Computed values

[harmonic transition-state theory on rev-vdW-DF2] reaction H2* → 2 H* on Ru(0001) precovered with 1.9 dmbd per nm², 1.59 nm² cell, dmbd: 2,3-dimethylbutadiene (remark: this method missed its lab check on clean surfaces' barriers): log10 of the reverse rate constant in s⁻¹ at 300 °C, per site at unit coverages = 6.7, log10(reaction probability per collision from the gas) at 300 °C, site blocking by the layer ignored = 0.0